First-principles data

triclinic VNIF3 (P-1) | r2SCAN+D3(BJ) | static dielectric constant κ: 5.1
tetragonal LiNa2CuO2 (I4/mmm) | DFT-r2SCAN | static dielectric constant κ: 8.2
monoclinic AgZn2AlS3O (Cm) | r2SCAN+D4 | static dielectric constant κ: 8.8
tetragonal K2TeBr4I2 (I4/m), -3% biaxial strain in the (001) plane | DFT-r2SCAN | static dielectric constant κ: 9.2